Simulation summary

Within r²SCAN, neutral H in an interstitial position (H_i) in CeMg2Si2-type BaPd2As2 (30-atom simulation cell) is found to have a largest atomic shift in the host crystal of 0.134 Å.

Neutral N in an interstitial position (N_i) in PtTe [R-3m] (28-atom simulation cell) was studied in GGA-PBEsol, where its largest atomic shift in the host crystal equals 0.294 Å.

Within GGA-PBEsol, a neutral H interstitial in zinc-blende InSb [F-43m] (32-atom cell) is found to have a largest atomic shift in the host crystal of 0.511 Å.

Within r2SCAN+D3(BJ), a neutral Ti interstitial in TiSn2S4Se2 [P3m1] (36-atom cell) is found to have a largest atomic shift in the host crystal of 0.173 Å.

Neutral O in an interstitial position (O_i) in HfNbCN [R3m] (28-atom simulation cell) was studied in r²SCAN, where its largest atomic shift in the host crystal equals 0.312 Å.

Within GGA-PBE, neutral Li in an interstitial position (Li_i) in chalcopyrite copper gallium ditelluride (32-atom simulation cell) is found to have a largest atomic shift in the host crystal of 0.141 Å.

Within GGA-PBE, neutral O in an interstitial position (O_i) in ordered Sc0.8In0.2N [R-3m] (30-atom simulation cell) is found to have a largest atomic shift in the host crystal of 0.661 Å.

Within r²SCAN, neutral H in an interstitial position (H_i) in cubic dilithium sulfide (48-atom simulation cell) is found to have a largest atomic shift in the host crystal of 0.026 Å.

Within GGA-PBEsol, neutral Cu in an interstitial position (Cu_i) in PbSi3C4 [Pmm2] (32-atom simulation cell) is found to have a largest atomic shift in the host crystal of 0.345 Å.

Within GGA-PBEsol, a neutral O interstitial in delta-MoN [P63mc] (32-atom cell) is found to have a largest atomic shift in the host crystal of 0.328 Å.

Within PBE+D3(BJ), neutral H in an interstitial position (H_i) in ordered W0.5Mo0.5Te2 [P-6m2] (24-atom simulation cell) is found to have a largest atomic shift in the host crystal of 0.061 Å.

Within r²SCAN, the neutral H self-interstitial (H_i) in sodium sulfhydrate [P21/m] (36-atom simulation cell) is found to have a largest atomic shift in the host crystal of 0.362 Å.

Neutral Cu in an interstitial position (Cu_i) in ordered Al0.25Ga0.75Sb [P-43m] (32-atom simulation cell) was studied in GGA-PBE, where its largest atomic shift in the host crystal equals 0.100 Å.

The neutral O self-interstitial (O_i) in Si2GeO6 [C2] (36-atom simulation cell) was studied in GGA-PBE, where its largest atomic shift in the host crystal equals 0.832 Å.

Within GGA-PBE, a neutral Si vacancy (site 3 of 3) in SnSi3CGe3 [P1] (32-atom cell) is found to have a largest atomic shift in the host crystal of 0.609 Å.

The neutral Sn self-interstitial (Sn_i) in stannite copper cadmium tin sulphide [I-42m] (32-atom simulation cell) was studied in GGA-PBEsol, where its largest atomic shift in the host crystal equals 1.907 Å.